compound & symmetry & theory & imaginary part of the interband dielectric function at 0.5 eV & imaginary part of the interband dielectric function at 0.75 eV & imaginary part of the interband dielectric function at 1 eV & imaginary part of the interband dielectric function at 1.25 eV & imaginary part of the interband dielectric function at 1.5 eV & imaginary part of the interband dielectric function at 2 eV \\
\hline
W3Rh2Ir3 & Immm & r2SCAN meta-GGA & 75 & 69 & 58 & 47 & 45 & 40 \\
Al8BC5 & R-3m & r2SCAN meta-GGA & 14 & 14 & 7.0 & 3.5 & 1.9 & 0.75 \\
La2IrCu3Ga4 & P-4m2 & r2SCAN meta-GGA & 115 & 53 & 37 & 25 & 23 & 15 \\
Eu5Bi3 & P63/mcm & r2SCAN+rVV10 & 16 & 13 & 9.4 & 7.5 & 8.3 & 8.9 \\